Calculated properties

We ran r²SCAN on a self-supporting film (orientation (001), thickness 0.57 nm) of TaP (space group I41md) (4 atomic planes, different top and bottom terminations (top: Ta), 300 K, current flow in the better-conducting in-plane ⟨100⟩ direction) (remark: not checked against measurements; magnetic here, unlike the bulk, perhaps spuriously; functionals differ widely on its moments) and found that its ballistic conductance per width (Fermi level shifted by -0.2 eV) is 4.51 G₀/nm, its ballistic conductance per width (Fermi level shifted by -0.1 eV) is 3.74 G₀/nm, its ballistic conductance per width (Fermi level shifted by +0.1 eV) is 2.56 G₀/nm and its ballistic conductance per width (Fermi level shifted by +0.2 eV) is 3.29 G₀/nm. When a self-supporting film (orientation (100), thickness 0.92 nm) of ZrN (space group Fm-3m) (thickness 4 ML, temperature 300 K, current direction [001]) is calculated with r²SCAN (remark: not checked against measurements), the ballistic conductance per width (Fermi level shifted by -0.2 eV) is 9.98 G₀/nm, the ballistic conductance per width (Fermi level shifted by -0.1 eV) is 10.8 G₀/nm, the ballistic conductance per width (Fermi level shifted by +0.1 eV) is 11.8 G₀/nm and the ballistic conductance per width (Fermi level shifted by +0.2 eV) is 12.4 G₀/nm. When a self-supporting film (orientation (111), thickness 1.86 nm) of Cu (space group Fm-3m) (9-atomic-layer slab, ordered O adsorption on the top side at a coverage of 9 × 10¹⁴ atoms/cm², conduction along [10-1] at 300 K) is calculated with PBEsol on rescaled r2SCAN geometries (remark: not checked against measurements; functionals differ widely on its moments), the ballistic conductance per width (Fermi level shifted by -0.2 eV) is 19.2 G₀/nm, the ballistic conductance per width (Fermi level shifted by -0.1 eV) is 20.3 G₀/nm, the ballistic conductance per width (Fermi level shifted by +0.1 eV) is 19.8 G₀/nm and the ballistic conductance per width (Fermi level shifted by +0.2 eV) is 19.6 G₀/nm. When a self-supporting film (orientation (100), thickness 1.04 nm) of AlRh (space group Pm-3m) (thickness 7 atomic layers, two Al-terminated surfaces, T = 300 K, I ∥ [010]) is calculated with r²SCAN (remark: not checked against measurements; the relaxation wasn't fully converged; magnetic here, unlike the bulk, perhaps spuriously; functionals differ widely on its moments), the ballistic conductance per width is 10.1 G₀/nm, the ballistic conductance per cross-sectional area is 0.748 ×10¹⁵ S/m², the ratio to the bulk's ballistic conductance per area is 1.59, the ratio to the bulk's conductivity (at the same constant relaxation time) is 1.20 and the share of the ballistic conductance in the majority spin channel is 76 %. We ran RPBE on rescaled r2SCAN geometries on a free-standing 1.09 nm thick (110) film of Ir (space group Fm-3m) (8 atomic layers, with 9.5 H atoms/nm² adsorbed in an ordered layer on the top face, 300 K, current along [1-10]) (remark: not checked against measurements) and found that its ballistic conductance per width (Fermi level shifted by -0.2 eV) is 18.6 G₀/nm, its ballistic conductance per width (Fermi level shifted by -0.1 eV) is 21.3 G₀/nm, its ballistic conductance per width (Fermi level shifted by +0.1 eV) is 20.9 G₀/nm and its ballistic conductance per width (Fermi level shifted by +0.2 eV) is 22.1 G₀/nm. We ran RPBE on rescaled r2SCAN geometries on a free-standing 0.8 nm thick (100) film of CuAl2 (space group I4/mcm) (8 atomic layers, both faces Al-terminated and cut 1.09 Å above the next Al layer, with 3.5 F atoms/nm² adsorbed in an ordered layer on the top face, 300 K, current along [001]) (remark: not checked against measurements) and found that its ballistic conductance per width is 7.83 G₀/nm, its ballistic conductance per cross-sectional area is 0.744 ×10¹⁵ S/m², its ratio to the bulk's ballistic conductance per area is 0.659, its ratio to the bulk's conductivity (at the same constant relaxation time) is 0.524 and its ratio to the clean film's ballistic conductance (along the same crystal direction) is 0.937. We ran PBEsol + non-self-consistent spin-orbit coupling on rescaled r2SCAN geometries on a self-supporting film (orientation (100), thickness 0.67 nm) of Mo3Si (space group Pm-3n) (transport at 300 K along the in-plane <100> axis of higher resistivity, slab of 5 atomic layers ending in Mo/Si planes on both sides) (remark: not checked against measurements) and found that its ballistic conductance per width is 5.95 G₀/nm, its ballistic conductance per cross-sectional area is 0.690 ×10¹⁵ S/m², its ratio to the bulk's ballistic conductance per area is 0.857 and its ratio to the bulk's conductivity (at the same constant relaxation time) is 0.557. When a self-supporting film (orientation (110), thickness 1.8 nm) of AlCo (space group Pm-3m) (thickness 9 ML, temperature 300 K, current direction [001]) is calculated with GGA-PBEsol (remark: not checked against measurements), the ballistic conductance per width is 12.9 G₀/nm, the ballistic conductance per cross-sectional area is 0.556 ×10¹⁵ S/m², the ratio to the bulk's ballistic conductance per area is 1.14 and the ratio to the bulk's conductivity (at the same constant relaxation time) is 0.868. We ran r²SCAN on a self-supporting film (orientation (0001), thickness 1.71 nm) of Ru (space group P63/mmc) (8-atomic-layer slab, ordered N adsorption on the top side at a coverage of 7.9 × 10¹⁴ atoms/cm², conduction along [11-20] at 300 K) (remark: not checked against measurements) and found that its ballistic conductance per width is 25.6 G₀/nm, its ballistic conductance per cross-sectional area is 1.16 ×10¹⁵ S/m², its ratio to the bulk's ballistic conductance per area is 0.797, its ratio to the bulk's conductivity (at the same constant relaxation time) is 0.550 and its ratio to the clean film's ballistic conductance (along the same crystal direction) is 0.768. We ran RPBE on rescaled r2SCAN geometries on a self-supporting film (orientation (001), thickness 0.21 nm) of TiSi2 (space group Fddd) (1 layer of atoms, conduction along [100] at a temperature of 300 K, axes a, b, c in order of increasing length) (remark: not checked against measurements) and found that its ballistic conductance per width is 3.62 G₀/nm, its ballistic conductance per cross-sectional area is 1.30 ×10¹⁵ S/m², its ratio to the bulk's ballistic conductance per area is 1.97, its ratio to the bulk's conductivity (at the same constant relaxation time) is 2.20 and its share of the ballistic conductance in the majority spin channel is 48 %. We ran r2SCAN on rescaled PBEsol geometries on a self-supporting film (orientation (100), thickness 0.78 nm) of Pt (space group Fm-3m) (thickness 4 ML, temperature 300 K, current direction [001]) (remark: not checked against measurements) and found that its ballistic conductance per width is 14.3 G₀/nm, its ballistic conductance per cross-sectional area is 1.41 ×10¹⁵ S/m², its ratio to the bulk's ballistic conductance per area is 0.682 and its ratio to the bulk's conductivity (at the same constant relaxation time) is 0.515. When a free-standing 1.12 nm thick (111) film of RuAl (space group Pm-3m) (13 atomic layers, both faces Al-terminated, with 6.5 Cl atoms/nm² adsorbed in an ordered layer on the top face, 300 K, current along [10-1]) is calculated with RPBE on rescaled r2SCAN geometries (remark: not checked against measurements), the ballistic conductance per width (Fermi level shifted by -0.2 eV) is 12.2 G₀/nm, the ballistic conductance per width (Fermi level shifted by -0.1 eV) is 11.5 G₀/nm, the ballistic conductance per width (Fermi level shifted by +0.1 eV) is 9.57 G₀/nm and the ballistic conductance per width (Fermi level shifted by +0.2 eV) is 8.65 G₀/nm. When a self-supporting film (orientation (111), thickness 4.98 nm) of Ag (space group Fm-3m) (thickness 21 ML, temperature 300 K, current direction [1-21]) is calculated with PBEsol on rescaled r2SCAN geometries (remark: not checked against measurements), the ballistic conductance per width (Fermi level shifted by -0.2 eV) is 52.8 G₀/nm, the ballistic conductance per width (Fermi level shifted by -0.1 eV) is 53.3 G₀/nm, the ballistic conductance per width (Fermi level shifted by +0.1 eV) is 54.1 G₀/nm and the ballistic conductance per width (Fermi level shifted by +0.2 eV) is 54.4 G₀/nm. When a free-standing 0.71 nm thick (100) film of CoSi2 (space group Fm-3m) (5 atomic layers, both faces Si-terminated, with 7.1 Cl atoms/nm² adsorbed in an ordered layer on the top face, 300 K, current along [011]) is calculated with RPBE on rescaled r2SCAN geometries (remark: not checked against measurements), the ballistic conductance per width is 7.04 G₀/nm, the ballistic conductance per cross-sectional area is 0.760 ×10¹⁵ S/m², the ratio to the bulk's ballistic conductance per area is 0.970, the ratio to the bulk's conductivity (at the same constant relaxation time) is 0.808 and the ratio to the clean film's ballistic conductance (along the same crystal direction) is 1.14. When a free-standing 0.94 nm thick (110) film of Ta (space group Im-3m) (4 atomic layers, 300 K, current along [1-1-1]) is calculated with RPBE on rescaled r2SCAN geometries (remark: not checked against measurements), the ballistic conductance per width (Fermi level shifted by -0.2 eV) is 18.3 G₀/nm, the ballistic conductance per width (Fermi level shifted by -0.1 eV) is 16.5 G₀/nm, the ballistic conductance per width (Fermi level shifted by +0.1 eV) is 15.5 G₀/nm and the ballistic conductance per width (Fermi level shifted by +0.2 eV) is 14.7 G₀/nm. We ran PBEsol on rescaled r2SCAN geometries on a self-supporting film (orientation (111), thickness 4.97 nm) of NiSi2 (space group Fm-3m) (48-atomic-layer slab, both surfaces Si-terminated, unrelaxed spacing of 0.78 Å to the subsurface Ni layer, T = 300 K, transport along [10-1]) (remark: not checked against measurements) and found that its ballistic conductance per width is 32.0 G₀/nm, its ballistic conductance per cross-sectional area is 0.497 ×10¹⁵ S/m², its ratio to the bulk's ballistic conductance per area is 0.852 and its ratio to the bulk's conductivity (at the same constant relaxation time) is 0.657. We ran PBEsol on rescaled r2SCAN geometries on a free-standing 0.4 nm thick (010) film of Ru2Si (space group Pnma) (2 atomic layers, 300 K, current along [001]) (remark: not checked against measurements; very sensitive to the Fermi level) and found that its ballistic conductance per width (Fermi level shifted by -0.2 eV) is 3.28 G₀/nm, its ballistic conductance per width (Fermi level shifted by -0.1 eV) is 2.46 G₀/nm, its ballistic conductance per width (Fermi level shifted by +0.1 eV) is 3.06 G₀/nm and its ballistic conductance per width (Fermi level shifted by +0.2 eV) is 4.38 G₀/nm. When a free-standing 0.2 nm thick (110) film of NiAl (space group Pm-3m) (1 atomic layer, 300 K, current along [1-10]) is calculated with r²SCAN (remark: not checked against measurements), the ballistic conductance per width is 4.15 G₀/nm, the ballistic conductance per cross-sectional area is 1.59 ×10¹⁵ S/m², the ratio to the bulk's ballistic conductance per area is 1.54 and the ratio to the bulk's conductivity (at the same constant relaxation time) is 1.90. When a self-supporting film (orientation (001), thickness 1.18 nm) of NbAs (space group I41md) (8 atomic planes, different top and bottom terminations (top: Nb), ordered array of 8.3 H adatoms per nm² on the upper surface, at 300 K, current flow in the poorer-conducting in-plane ⟨100⟩ direction) is calculated with RPBE on rescaled r2SCAN geometries (remark: not checked against measurements; functionals differ widely on its moments), the ballistic conductance per width is 4.48 G₀/nm, the ballistic conductance per cross-sectional area is 0.292 ×10¹⁵ S/m², the ratio to the bulk's ballistic conductance per area is 5.46, the ratio to the bulk's conductivity (at the same constant relaxation time) is 3.00 and the ratio to the clean film's ballistic conductance (along the same crystal direction) is 1.06. When a self-supporting film (orientation (100), thickness 1.02 nm) of ScAl3 (space group Pm-3m) (conduction along [011] at 300 K, ordered array of 6 chlorine adatoms per nm² on the upper face of 5 atomic layers ending in aluminum on both sides) is calculated with PBEsol on rescaled r2SCAN geometries (remark: not checked against measurements), the ballistic conductance per width (Fermi level shifted by -0.2 eV) is 6.31 G₀/nm, the ballistic conductance per width (Fermi level shifted by -0.1 eV) is 5.65 G₀/nm, the ballistic conductance per width (Fermi level shifted by +0.1 eV) is 6.25 G₀/nm and the ballistic conductance per width (Fermi level shifted by +0.2 eV) is 6.78 G₀/nm. We ran PBEsol + non-self-consistent spin-orbit coupling on rescaled r2SCAN geometries on a self-supporting film (orientation (110), thickness 0.91 nm) of MoSi2 (space group I4/mmm) (thickness 4 ML, temperature 300 K, current direction [1-10]) (remark: not checked against measurements) and found that its ballistic conductance per width is 5.38 G₀/nm, its ballistic conductance per cross-sectional area is 0.461 ×10¹⁵ S/m², its ratio to the bulk's ballistic conductance per area is 3.81 and its ratio to the bulk's conductivity (at the same constant relaxation time) is 3.02. When a self-supporting film (orientation (111), thickness 0.46 nm) of W (space group Im-3m) (thickness 5 ML, temperature 300 K, current direction [1-21]) is calculated with PBEsol on rescaled r2SCAN geometries (remark: not checked against measurements; very sensitive to the Fermi level), the ballistic conductance per width is 1.76 G₀/nm, the ballistic conductance per cross-sectional area is 0.300 ×10¹⁵ S/m², the ratio to the bulk's ballistic conductance per area is 0.318 and the ratio to the bulk's conductivity (at the same constant relaxation time) is 0.114. When a free-standing 1.06 nm thick (110) film of IrAl (space group Pm-3m) (5 atomic layers, with 7.9 H atoms/nm² adsorbed in an ordered layer on the top face, 300 K, current along [001]) is calculated with r²SCAN (remark: not checked against measurements), the ballistic conductance per width (Fermi level shifted by -0.2 eV) is 9.62 G₀/nm, the ballistic conductance per width (Fermi level shifted by -0.1 eV) is 9.06 G₀/nm, the ballistic conductance per width (Fermi level shifted by +0.1 eV) is 8.16 G₀/nm and the ballistic conductance per width (Fermi level shifted by +0.2 eV) is 7.93 G₀/nm. We ran PBEsol on rescaled r2SCAN geometries on a free-standing 0.72 nm thick (0001) film of TaN (space group P-6m2) (5 atomic layers, both faces Ta-terminated, with 6.7 Cl atoms/nm² adsorbed in an ordered layer on the top face, 300 K, current along [11-20]) (remark: not checked against measurements; a slightly lower magnetic state may exist; the adsorbed atoms are so close that they probably repel and overlap) and found that its ballistic conductance per width (Fermi level shifted by -0.2 eV) is 6.56 G₀/nm, its ballistic conductance per width (Fermi level shifted by -0.1 eV) is 5.68 G₀/nm, its ballistic conductance per width (Fermi level shifted by +0.1 eV) is 3.51 G₀/nm and its ballistic conductance per width (Fermi level shifted by +0.2 eV) is 2.78 G₀/nm.